First-principles data

According to DFT (r2SCAN), HfPd12Pb3 [P4/mmm, tetragonal] has a density of 12.99 g/cm³, an energy above competing phases of 0 meV/atom, a cohesive energy of 4.47 eV/atom and a states at Fermi level of 0.18 per eV per atom.

According to DFT (r2SCAN), La3GaN [I4/mcm, tetragonal] (non-spin-polarized) has a density of 6.40 g/cm³, a cohesive energy of 4.84 eV/atom and a states at Fermi level of 0.464 per eV per atom.